At the HISS level, Sn2ZrS5Se (Cm) shows a calculated smallest valence-to-conduction band gap at the same k-point of 1.976 eV.

According to HSE06, akimotoite (MgSiO3) (R-3) has a calculated maximum gap around the Fermi energy of 8.138 eV and a calculated energy gap between occupied and unoccupied states of 8.138 eV. In experiments on MgSiO3 (enstatite, Pbca), the band gap is 8.8 eV (300 K, normal-incidence specular reflectance).

At the PBEsol level, a neutral P vacancy (site 2 of 6) in In8P6AsSb (Pm) (32-atom cell, from the pure elements) shows an E_f of 1.84 eV.

According to r2SCAN, the (100) face of intermetallic Pt6Ni5Al (C2/m) (film thickness 19.4 Å) has a calculated bandgap of 0.00 eV.

According to r2SCAN, intermetallic CoRhNi6Cu6 (Pm) has a magnetization M of 0.48 μB per atom.

At the HSE06 level, the (100) surface of Cu3In (I4/mmm) (5.7 Å film) shows a work function Φ of 4.33 eV.

At the PET-OMat-S (machine-learned potential) level, intermetallic Ag3Rh3Co6Al4 (Cm) shows a formation energy per atom of -0.15 eV/atom.

According to HSE06, a neutral vacancy on the sulfur sublattice (VS) (3-fold site) in rhodium sulfide Rh3S8 (R-3) (33-atom supercell, Rh-rich conditions) (remark: doubtful: it includes the strain energy of another functional's geometry) has an E_f of 0.82 eV.

At the r2SCAN level, a niobium substitutional on tungsten (NbW) (next to 6 Mo and 2 W) in intermetallic W5Mo7 (C2/m) (1 in every 15 substituted) shows a substitutional energy of -0.41 eV.

According to r²SCAN+SOC, MoW2SiC4 (P3m1) has a mean density of states in a window of roughly ±0.2 eV centred on EF of 0.450 states/eV per atom.

At the LDA level, an antimony substitutional on magnesium (SbMg) (site 1 of 2) in magnesium disulfate (MgS2O7) (P-1) (with 16.7% antimony) shows a net spin magnetization integrated over the cell of 0.999 μ_B and a highest spin moment of any atom of 0.379 μ_B.

According to PET-MAD-S 1.6 (machine-learned potential), the gallium scandium nitride Ga5ScN6 (C2/m) has an arithmetic mean of the Voigt and Reuss shear moduli of 138.8 GPa, an E_VRH of 350.3 GPa, a maximum phonon frequency at Γ (simulation cell) of 690.2 1/cm, a νH of 0.262, a longitudinal sound velocity vl (polycrystalline) of 7.928 km/s and a polycrystalline shear wave velocity of 4.502 km/s.

According to r²SCAN+rVV10, the (100) face of rhodium silicide Rh2Si (Pnma) (film thickness 10.7 Å) has a work function Φ of 4.49 eV.

According to r²SCAN+SOC, a neutral gallium antisite on the hafnium site (GaHf) (14-fold site) in intermetallic Hf6CuGa2 (P-62m) (periodic cell with 27 atoms) has a mean density of states in a window of roughly ±0.4 eV centred on EF of 0.760 states/eV per atom.

According to PBEsol, a lead substitutional on aluminum (PbAl) (next to 6 Al, 3 Hf and 3 Nb) in hafnium niobium aluminum carbide Hf3NbAl2C2 (P3m1) (1 in every 8 substituted) has a substitutional energy of 0.24 eV.

According to MS-PBEl, OsRb2F2Br4 (C2/m) has a highest spin moment of any atom of 1.610 μ_B.

At the r2SCAN level, a potassium substitutional on strontium (KSr) in strontium zirconium manganese oxide Sr2ZrMnO6 (Fm-3m) (1 in every 8 substituted) (remark: not the ground state) shows a unit-cell edge length a of 7.917 Å, a mean dopant–neighbour distance over the 12 closest atoms of 2.862 Å and a volume change per atom of 0.168 %.

At the r2SCAN level, a sulfur substitutional on oxygen (SO) (4-fold site) in lanthanum molybdenum oxide LaMoO4 (C2/c) (1 in every 16 substituted) shows a mean density of states in a window of roughly ±0.4 eV centred on EF of 0.153 states/eV per atom, a spin polarization near EF of 91.92 %, a net spin magnetization integrated over the cell of 4 μ_B and a highest spin moment of any atom of 0.538 μ_B.

At the r2SCAN level, the (100) face of potassium samarium palladium oxide KSmPdO3 (C2/m) (film thickness 6.3 Å) (remark: doubtful: the cell isn't fully relaxed) shows a highest spin moment of any atom of 5.019 μ_B.

At the HSE06 level, Cu2Ag2EuSrGe4 (C222) shows a mean density of states in a window of roughly ±0.4 eV centred on EF of 0.295 states/eV per atom, a spin polarization near EF of 4.00 %, a highest spin moment of any atom of 6.947 μ_B and a formation energy referenced to the I-4m2 phases of SrAgCuGe2 and EuAgCuGe2 of 0.474 meV per atom.

According to HSE06+D3(BJ), As substituting for S (site 4 of 4) in TaSn3S8 (P-3m1) (1 in 24) has a substitutional energy of 2.53 eV.

At the r2SCAN level, a gallium substitutional on tin (GaSn) (6-fold site) in intermetallic Nb10Sn7 (P-31m) (1 in every 14 substituted) shows a unit-cell edge length a of 8.233 Å, a lattice parameter c of 5.616 Å, a mean dopant–neighbour distance over the 6 closest atoms of 2.599 Å and a volume change per atom of -1.216 %.

At the r2SCAN level, a neutral vacancy on the silver sublattice (VAg) (site 1 of 2) in lithium silver iodide LiAg3I4 (I-42m) (relative to the pure elements, supercell of 32 atoms) shows an E_f of 0.99 eV.

According to PBEsol, intermetallic CaYAgIn (F-43m) has a mean density of states in a window of roughly ±0.4 eV centred on EF of 0.554 states/eV per atom.

According to MACE-MPA-0 (machine-learned potential), a neutral vacancy on the aluminum sublattice (VAl) (next to 4 Pt and 3 Ru) in intermetallic Ru3Pt4NiAl4 (Cm) (relative to the pure elements, supercell of 36 atoms) has an E_f of 2.97 eV.

At the PBEsol level, neutral interstitial gallium (Ga_i) in lanthanum gallium oxide La3GaO (P4/mmm) (relative to the pure elements, supercell of 25 atoms) shows an E_f of 0.69 eV.

At the LDA level, chalcopyrite silver gallium ditelluride (remark: doubtful: it includes the strain energy of another functional's geometry) shows a formation energy per atom of -0.19 eV/atom. Experimentally, it has a formation enthalpy of -119.6 kJ/mol (298 K, EMF).

At the r2SCAN level, the (110) surface of Ba3O2 (I41md) (8.2 Å film) shows a surface energy γ of 0.27 J/m².

At the N12-SX level, MgBeGe2P4 (C2) shows a calculated bandgap of 2.04 eV.

According to HSE06, the (010) surface of HfTiBi (Pnma) (7.6 Å film) has a calculated bandgap of 0.00 eV.

At the r2SCAN level, ScCrO4 (Cmcm) shows a unit-cell edge length a of 5.619 Å, a b-axis length of 8.403 Å and a lattice parameter c of 6.568 Å.

At the PBEsol level, the (010) face of molybdenum hemicarbide (Mo2C) (Pnnm) (film thickness 7.8 Å) shows a mean density of states in a window of roughly ±0.2 eV centred on EF of 0.818 states/eV per atom.